Calculated properties

CoFeNaAs2 (space group #129) | r2SCAN | density 4.62 g/cm³ | energy relative to competing phases 108 meV per atom | atomization energy per atom 3.49 eV per atom | density of states at the Fermi level 0.34 per eV per atom
ErNaSe2 (space group #166) | r²SCAN+rVV10 | density 5.89 g/cm³ | energy relative to competing phases -156 meV per atom